- Mg2AgGaSe4 [I-42m]: DFT-PBEsol average high-frequency dielectric constant 6.529, static refractive index n(0) averaged over directions 2.555
- Ca3Y3P3Te2S [Cm]: DFT-PBEsol (remark: doubtful) average high-frequency dielectric constant 10.15, static refractive index n(0) averaged over directions 3.187